DFT results

Formula  Space group  System  Functional  Remark  Result
InFe₂Zr₂  P4/mbm  Ti incorporated on the Zr sublattice, 1 in 12  MS-PBEl  doubtful: it includes the strain energy of another functional's geometry  energy of substitution 0.30 eV
Pd₂PtCo₃  -  slab cut parallel to the (100) plane, about 11 Å thick (on the ordered crystal's own axes), with Ir for the outermost Pd  HSE06 hybrid DFT  -  net spin moment 1.34 μ_B/atom
SnNi₈Sc₃  Cm  neutral Ni vacancy (site 1 of 4), 36-atom cell  r²SCAN+rVV10  -  DOS near EF (about ±0.4 eV) 0.822 states/eV per atom
NaIn2I3  Immm  (001) surface, 21.5 Å film  DFT-LDA  -  surface energy γ 0.25 J/m2
RuZr₅  P4/mmm  -  r²SCAN+SOC  -  DOS near EF (about ±0.4 eV) 1.063 states/eV per atom
Ir4Al  I4/m  (110) surface, 8.5 Å film  HSE06 hybrid DFT  -  calculated VBM–CBM gap 0.00 eV
MnNi2  I41/amd  (001) surface, 16.2 Å film  HSEsol  -  work function 4.50 eV
CdTl₂GeS₄(100) surface  I-42m  7.7 Å film  DFT (PBEsol)  -  electron affinity (EA) 4.79 eV
RbGeBr2I  P21/m  -  HSE06 hybrid DFT  doubtful: it relaxed to a cell whose proportions differ from the given one's by over 8%  calculated largest gap near EF 3.204 eV; calculated energy gap between occupied and unoccupied states 3.204 eV
SnAg₄Mg₂GeSe₈  C2  -  DFT-LDA  doubtful: it includes the strain energy of another functional's geometry  alloy formation enthalpy from the I-4 parent compounds MgAg₂GeSe₄ and MgAg₂SnSe₄ 2.107 meV/atom
InAg₂Mg  Fm-3m  Au incorporated on the Ag sublattice, 1 in 16  r2SCAN meta-GGA  -  cell length a 6.691 Å; ⟨dNN⟩ (dopant site, 8-fold coordination) 2.869 Å; change in average atomic volume 0.031 %
Y6CSe5  C2/m  -  MGGAC  -  DOS near EF (about ±0.4 eV) 0.389 states/eV per atom
Mo₂Zn₃O₉  P2₁/m  Ge incorporated on the Mo sublattice (site 2 of 2), 1 in 4  DFT-LDA  -  total magnetic moment per cell 1.962 μ_B; largest local magnetic moment (spin contribution) 0.556 μ_B
ZnTaTi₂(110) surface  P4/mmm  6.8 Å film  r2SCAN meta-GGA  doubtful: the cells may differ in a second way, such as a distortion that only some of them made, so their differences needn't come from the stated change  surface energy γ 2.12 J/m2
CaAuZn3  C2/c  -  vdW-DF2  -  DOS near EF (about ±0.4 eV) 0.448 states/eV per atom
CdSn4Se5  I4/m  (100) surface, 9.3 Å film  TM  doubtful: it includes the strain energy of another functional's geometry  surface energy γ 0.37 J/m2
sodium monophosphide (NaP)  -  slab cut parallel to the (001) plane, about 10 Å thick, with Cs for the outermost Na  HSE06 hybrid DFT  -  calculated VBM–CBM gap 0.79 eV
V₃ScLuO₈  Cm  -  r2SCAN meta-GGA  -  DOS near EF (about ±0.4 eV) 0.266 states/eV per atom; degree of spin polarisation around EF 99.83 %; largest local magnetic moment (spin contribution) 1.673 μ_B
Pb₂AgClBr₄(100) surface  C2/m  5.9 Å film  MS1  -  electron affinity (EA) 3.51 eV
InAu₃Cu₅  Imm2  -  r2SCAN meta-GGA  -  incompressibility 140 GPa
PdNiCuIn2  P3m1  neutral In-on-Pd antisite, 30-atom cell, from the pure elements  r2SCAN meta-GGA  -  energy of formation 0.41 eV
Ni₅Pd₂Co₂  -  slab cut parallel to the (100) plane, about 10 Å thick (on the ordered crystal's own axes), with Mn for the outermost Co  r2SCAN meta-GGA  -  calculated VBM–CBM gap 0.00 eV
C11b AlCr₂  I4/mmm  -  DFT (PBEsol)  -  DOS near EF (about ±0.4 eV) 0.778 states/eV per atom
Pt₆Y₂Si(0001) surface  R-3m  17.3 Å film  r²SCAN+SOC  doubtful: it includes the strain energy of another functional's geometry  surface energy γ 1.03 J/m2